RhNiPt2Al4 [Imm2, #44] / DFT (r2SCAN) / DOS within ~0.4 eV of E_F 0.401 states/eV per atom
C2H6Mg [P2_1/c, #14] / r2SCAN+D3(BJ) / electron band mass 0.44 m0
Nb4TiC3 [P6_3/mmc, #194], at a pressure of 16 GPa / PET-MAD-S 1.6 (machine-learned potential) / average volume per atom 12.4 Å³ per atom
MgAg2SiTe3S [P1, #1] / hybrid DFT (HSE06) / formation energy -0.47 eV/atom
Sr3Ni2O5 [Cmmm] / DFT (r2SCAN) / average volume per atom 13.6 Å³ per atom
Al5As4Sb [I-4] / DFT (r2SCAN) / directional harmonic mean hole mass ⟨1/m_h*⟩⁻¹ 0.257 m0
Sn4Cd2S3Te3 [P2/m, #10] / B3PW91 (remark: doubtful) / calculated smallest direct gap 0.542 eV
C10H10Br4N2Zn [P21/c] / r2SCAN+D3(BJ) / formation energy -0.31 eV/atom
Fe3Sn2 [R-3m, #166], +1.5% (0001) biaxial strain / MACE-MPA-0 (machine-learned potential) / strain energy per atom 3.927 meV atom⁻¹ / half-trace of the in-plane stress tensor (compression negative) 2.456 GPa
CoNi3Ge2 [P4mm, #99] / DFT (PBEsol) / average volume per atom 11.8 Å³ per atom
FeAl4 [I4/m] / DFT (r2SCAN) / DOS within ~0.2 eV of E_F 0.450 states/eV per atom
URuGa5 [P4/mmm, #123] / hybrid DFT (HSE06) (remark: not the ground state) / DOS within ~0.2 eV of E_F 0.363 states/eV per atom / spin polarization near the Fermi level 8.15 % / largest single-site spin moment (m_max) 2.001 μB
Hf2Ta3Al6 [Cmmm, #65] / PET-OMAD-S (machine-learned potential) / formation energy -0.23 eV/atom
V4Mo3Ru2 [P-3m1, #164] / M06-SX / calculated band gap 0.00 eV
C14H14N4O6 [P-1, #2], at a pressure of 6 GPa / TPSSh / calculated smallest direct gap 3.113 eV
tin ditelluride [P2_1/c, #14] / HSE06+D3(BJ) / calculated smallest direct gap 1.168 eV